Within r2SCAN+rVV10, a surface Mg atom (bonded to 5 O, and to O of the adsorbate; 0.1 Å above the adsorbate-free surface's top heavy atom; one of 2 alike) beside intact adsorbed acetylacetone (enol) on MgO(100) (clean surface) (surface coverage 0.71 nm⁻²) (remark: at best metastable, as a reacted form is lower) is found to have a d_min(Mg–O) of 2.10 Å, a maximum Mg–O bond length of 2.17 Å and a Mg–O(ads) bond length of 2.24 Å.